Simulation summary

WC predicts that Mg2Ru3In in Cmmm has a density of states within about 0.2 eV of the Fermi level of 1.396 states/eV per atom.

PET-MAD-S 1.6+D3(BJ) (machine-learned potential) gives BeZn3Se4 in R3m a volume of 21.0 Å³/atom.

PET-OMAD-S (machine-learned potential) predicts that VHfNbC3 in P-3m1 has a shear modulus (Hill average) of 172.4 GPa, a Young's modulus (Hill average) of 425.2 GPa, an elastic constant C11 of 484.4 GPa, an elastic constant C12 of 141.5 GPa, an elastic constant C13 of 171.8 GPa and an elastic constant C33 of 455.0 GPa.

AK13 gives Cd3Zn3S5Se in P3m1 a hole mass (harmonic mean over directions) of 0.610 m_e.